Task: estimate the r2SCAN result for W_Si–V_Si defect complex in WSi2 in #139 (remark: not checked against measurements; uses lower magnetic states in which it wasn't relaxed; may not be converged with the cell's size).
Answer: pairing energy for Si vacancy and W on Si's site (energy released on pairing) 1.84 eV